With r²SCAN+rVV10, we obtain for Zn(NH₂)F (Pmm2, no. 25) a formation energy per atom of -1.05 eV per atom.
With r²SCAN+rVV10, we obtain for ordered Sn₀.₅Ge₀.₅Te (P2₁/m, no. 11) a formation energy per atom of -0.13 eV per atom.
Calculations on Y3Hf4N8 (R-3m) with r2SCAN meta-GGA yield a formation energy per atom of -1.87 eV per atom.
With r2SCAN meta-GGA, we obtain for Y₄Ni₃Ge (Pmm2, no. 25) a formation energy per atom of -0.53 eV per atom.
With r2SCAN meta-GGA, we obtain for LiAg₃O₄ (P4̄3n, no. 218) a formation energy per atom of -0.52 eV per atom.
Calculations on defect chalcopyrite CdAl₂S₄ with HSEsol yield a formation energy per atom of -1.11 eV per atom.
Calculations on Hf₂Ge₂PS (P4/nmm, no. 129) with r2SCAN meta-GGA yield a formation energy per atom of -0.99 eV per atom.
With r2SCAN meta-GGA, we obtain for Dy₁₅SbO₂₄ (R3, no. 146) a formation energy per atom of -3.73 eV per atom.
Calculations on Zr₃₀Ag₅In₁₂Ga (I422, no. 97) with r2SCAN meta-GGA yield a formation energy per atom of -0.28 eV per atom.
With HSE06 hybrid DFT, we obtain for chalcopyrite BeGeN₂ a formation energy per atom of -0.68 eV per atom.
Calculations on AgZn₂GaSe₄ (I4̄2m, no. 121) with r²SCAN+rVV10 yield a formation energy per atom of -0.66 eV per atom.
Calculations on Sc₂Ti₂C₃ (C2/m, no. 12) with r2SCAN meta-GGA yield a formation energy per atom of -0.76 eV per atom.
Calculations on Ag12Ti5SnS18 (P21) with r²SCAN+rVV10 yield a formation energy per atom of -0.72 eV per atom.
Calculations on Ti₃Cu₂O (P4₁32, no. 213) with r2SCAN meta-GGA yield a formation energy per atom of -1.03 eV per atom.
With r2SCAN meta-GGA, we obtain for Nb8Au3N4 (R3m) a formation energy per atom of -0.73 eV per atom.
Calculations on Ge₂SiC (I4̄2d, no. 122) with HSE06 hybrid DFT yield a formation energy per atom of 0.41 eV per atom.